[ωB97M-V//ωB97X-D3(BJ)] the gas-phase dissociation MgF2⁻ → MgF + F⁻ (remark: not checked against measurements): fragmentation energy at 0 K = 3.26 eV
[ωB97M-V//ωB97X-D3(BJ)] gas-phase dissociation Ga(allyl)Me2⁻ → GaMe2 + allyl⁻ (remark: not checked against measurements): fragmentation energy at 0 K = 2.13 eV
[ωB97M-V//ωB97X-D3(BJ)] gas-phase dissociation SnCl(OEt)⁺ → SnCl + OEt⁺ (rearranged) (remark: not checked against measurements): fragmentation energy at 0 K = 0.49 eV
[ωB97M-V//ωB97X-D3(BJ)] gas-phase dissociation RhCp(CO)(SMe2)⁻ → RhCp(CO)⁻ + Me2S (remark: not checked against measurements): fragmentation energy at 0 K = 0.22 eV
[ωB97M-V//ωB97X-D3(BJ)] the gas-phase dissociation H2NO⁻ → NH2⁻ + O (remark: not checked against measurements): fragmentation energy at 0 K = 3.32 eV
[ωB97M-V//ωB97X-D3(BJ)] the gas-phase dissociation MoOF3⁺ → MoF3 + O⁺ (remark: not checked against measurements): fragmentation energy at 0 K = 10.35 eV
[ωB97M-V//ωB97X-D3(BJ)] NH2⁻ loss from Y(NH2)3⁻ to form Y(NH2)2 in the gas phase (remark: not checked against measurements): fragmentation energy at 0 K = 3.69 eV
[ωB97M-V//ωB97X-D3(BJ)] the gas-phase dissociation CF2I2⁺ (rearranged) → CF2I⁺ + I (remark: not checked against measurements): fragmentation energy at 0 K = 0.45 eV
[ωB97M-V//ωB97X-D3(BJ)] O2CH⁻ loss from Sr(O2CH)2⁻ to form Sr(O2CH) in the gas phase (remark: not checked against measurements): fragmentation energy at 0 K = 2.52 eV
[ωB97M-V//ωB97X-D3(BJ)] the gas-phase dissociation Nb(NtBu)H2⁺ (rearranged) → NbH2⁺ (rearranged) + NtBu (remark: not checked against measurements; unsure, as CCSD(T) disagrees; a ground state's spin is unsure): fragmentation energy at 0 K = 5.68 eV
[ωB97M-V//ωB97X-D3(BJ)] the gas-phase dissociation GeCl2(SMe2)⁺ → GeCl(SMe2) + Cl⁺ (remark: not checked against measurements): fragmentation energy at 0 K = 8.64 eV
[ωB97M-V//ωB97X-D3(BJ)] gas-phase dissociation TaEtCl2⁺ (rearranged) → TaEtCl⁺ (rearranged) + Cl (remark: not checked against measurements): fragmentation energy at 0 K = 5.04 eV
[ωB97M-V//ωB97X-D3(BJ)] the gas-phase dissociation OsS3⁺ → OsS2⁺ + S (remark: not checked against measurements): fragmentation energy at 0 K = 3.95 eV
[ωB97M-V//ωB97X-D3(BJ)] unimolecular decomposition MnS2⁻ → S + MnS⁻ in vacuum (remark: not checked against measurements; spin-contaminated; a ground state's spin is unsure): fragmentation energy at 0 K = 4.18 eV
[ωB97M-V//ωB97X-D3(BJ)] Cl loss from ZrCl3(NCO)⁺ to give ZrCl2(NCO)⁺ in the gas phase (remark: not checked against measurements): fragmentation energy at 0 K = 1.61 eV
[ωB97M-V//ωB97X-D3(BJ)] gas-phase dissociation ZnCl(O2CH)⁺ (rearranged) → ZnCl⁺ + O2CH (remark: not checked against measurements): fragmentation energy at 0 K = 2.57 eV
[ωB97M-V//ωB97X-D3(BJ)] gas-phase dissociation RhMeF⁻ → RhF⁻ + CH3 (remark: not checked against measurements; a ground state's spin is unsure): fragmentation energy at 0 K = 3.03 eV
[ωB97M-V//ωB97X-D3(BJ)] Cl loss from PCl2(SH)⁺ to give PCl(SH)⁺ in the gas phase (remark: not checked against measurements): fragmentation energy at 0 K = 1.86 eV
[ωB97M-V//ωB97X-D3(BJ)] gas-phase dissociation Me2S2⁺ → SMe⁺ + SMe, parent molecule: dimethyl disulfide (remark: not checked against measurements): fragmentation energy at 0 K = 3.93 eV
[ωB97M-V//ωB97X-D3(BJ)] gas-phase dissociation TiCp(OH)3⁺ → Ti(OH)3 + Cp⁺ (remark: not checked against measurements): fragmentation energy at 0 K = 2.81 eV
[ωB97M-V//ωB97X-D3(BJ)] anion dissociation (ZrH2F⁻ → ZrH2 + F⁻, gas phase) (remark: not checked against measurements; a ground state's spin is unsure): fragmentation energy at 0 K = 4.34 eV
[ωB97M-V//ωB97X-D3(BJ)] gas-phase dissociation GaF3(PMe3)⁺ (in loosely held pieces) → GaF2(PMe3) + F⁺ (remark: not checked against measurements): fragmentation energy at 0 K = 13.87 eV
[ωB97M-V//ωB97X-D3(BJ)] the gas-phase dissociation SeMe(SMe)⁻ → Se(SMe) + CH3⁻ (remark: not checked against measurements): fragmentation energy at 0 K = 2.61 eV
[ωB97M-V//ωB97X-D3(BJ)] Cl loss from TeCl(NCO)⁺ to give Te(NCO)⁺ in the gas phase (remark: not checked against measurements): fragmentation energy at 0 K = 2.61 eV